Computed values

- c-indium(III) oxide, Mn_In, charge 0, spin 2, on the In site with 6 O at a mean 2.19 Å, about C2 symmetry, nucleus: In with 6 O at 2.13 to 2.25 Å, 3.31 Å from the atom with the most spin, mean of 2 alike: DD-PBE0 on HSE06 geometries quadrupole coupling eQVzz/h of ¹¹⁵In 107 MHz, net spin on the atom (in its Voronoi cell) 0.005 electrons